TiReSi (P-62m) / r²SCAN / crystallographic density Dx: 10.17 g/cc / ΔE vs. competing phases: -222 meV/atom / cohesive energy (E_coh): 6.42 eV/atom / density of states at the Fermi level: 0.21 per eV per atom
MgMn2 (P6_3/mmc) / r²SCAN / crystallographic density Dx: 4.40 g/cc / ΔE vs. competing phases: 42 meV/atom / cohesive energy (E_coh): 2.69 eV/atom / density of states at the Fermi level: 0.55 per eV per atom
AgMg2GaTe4 (I-42m) / r²SCAN / crystallographic density Dx: 4.74 g/cc / ΔE vs. competing phases: 14 meV/atom / cohesive energy (E_coh): 2.96 eV/atom
Ba2Mg3H10 (C2/m) / r2SCAN+rVV10 / crystallographic density Dx: 3.16 g/cc / ΔE vs. competing phases: -2 meV/atom / cohesive energy (E_coh): 2.71 eV/atom